## AlMe2Cl adsorbed on 4H-SiC(0001), with one H on each top Si atom, coverage 1.02 per nm², intact
RPBE-D3//r2SCAN+rVV10 results
remark: not checked against measurements; counts from the monomer, though the vapour can be largely dimers
ΔE_ads (negative means binding): -0.40 eV

## AlMe2(OiPr) adsorbed on bare monoclinic ZrO2(-111), coverage 0.75 per nm², intact
RPBE-D3//r2SCAN+rVV10 results
remark: not checked against measurements; counts from the monomer, though the vapour can be largely dimers
ΔE_ads (negative means binding): -2.79 eV

## H adatom on clean Cu(100), areal density of adsorbates: 0.99 nm⁻²
vdW-DF2 results
remark: the same calculation in r2SCAN+rVV10 missed its lab check
ΔE_ads (negative means binding): -2.18 eV
binding energy relative to ½ H₂ (negative = more stable than ½ H₂): 0.26 eV

## CO adsorbed on a free monolayer of WS2, coverage 0.72 per nm², intact
r2SCAN+rVV10 results
remark: not checked against measurements
ΔE_ads (negative means binding): -0.10 eV

## CoCp(CO)2 adsorbed on hydroxylated bixbyite Y2O3(111), with 3.1 bridging OH per nm², 0.52 intact molecules per nm²
rev-vdW-DF2//r2SCAN+rVV10 results
remark: not checked against measurements; a bond of the surface opens
ΔE_ads (negative means binding): -1.40 eV

## AlCl3 adsorbed on fluorinated wurtzite ZnO(0001), with 5.6 bridging F per nm², coverage 0.92 per nm², intact
HSE06-D3//r2SCAN+rVV10 results
remark: not checked against measurements; partly dissociated, with a bond stretched by over 18%; the slab has an unscreened polarization field; counts from the monomer, though the vapour can be largely dimers; at best metastable, as a reacted form is lower in r2SCAN+rVV10; a bond of the surface opens
ΔE_ads (negative means binding): -3.80 eV

## H₂O₂ adsorbate on a hydroxylated α-Al₂O₃(0001) surface with a bridging OH coverage of 15.3 per nm², 0.73 intact molecules per nm²
HSE06-D3//r2SCAN+rVV10 results
remark: not checked against measurements
ΔE_ads (negative means binding): -0.75 eV

## SiH₂I₂ adsorbed on the Mo(111) surface
optB88-vdW//rev-vdW-DF2 results
remark: the same calculation in rev-vdW-DF2 missed its lab check; some starts fell apart, so it may be short-lived
binding energy to the surface (negative if bound): -1.34 eV
reaction energy to form it from the gases HI, SiH₄ and H₂: -2.70 eV